{"formula": "CuPt15Se16", "sg": "Fmmm", "xc": "DFT (r2SCAN)", "formation energy [eV per atom]": -0.36}
{"formula": "ordered CuIn0.5Ga0.5Te2", "sg": "I-4", "xc": "HSE06+D3", "formation energy [eV per atom]": -0.33}
{"formula": "Bi3AsTe6", "sg": "Cm", "xc": "r2SCAN+D4", "formation energy [eV per atom]": -0.18}
{"formula": "GeTe7Se8O32", "sg": "P1", "xc": "r2SCANh", "formation energy [eV per atom]": -0.90}
{"formula": "HfWRe", "sg": "Imma", "xc": "DFT (r2SCAN)", "formation energy [eV per atom]": -0.32}
{"formula": "NdCr2Ge2N", "sg": "P4/mmm", "xc": "DFT (r2SCAN)", "formation energy [eV per atom]": -0.65}
{"formula": "PdSnSe2", "sg": "Pmn21", "xc": "DFT (r2SCAN)", "formation energy [eV per atom]": -0.41}
{"formula": "Ta2PdSe5", "sg": "Cmcm", "xc": "r2SCAN+rVV10", "formation energy [eV per atom]": -0.79}